Computed values

Q: What does rev-vdW-DF2 give for the HCOOH* fragmentation step giving HCO* + OH* on an Rh(211) slab (remark: this method missed its lab check)?
A: The E<sub>TS</sub> − E<sub>IS</sub>, with the adsorbed reactant as initial state is 0.65 eV and the transition-state energy referenced to the vapor-phase reactant is -0.35 eV.

Q: What does optB88-vdW//rev-vdW-DF2 give for SiFCH3* → SiCH3* + F* on Mo(110) (remark: the same calculation in rev-vdW-DF2 missed its lab check)?
A: The E<sub>TS</sub> − E<sub>IS</sub>, with the adsorbed reactant as initial state is 0.14 eV.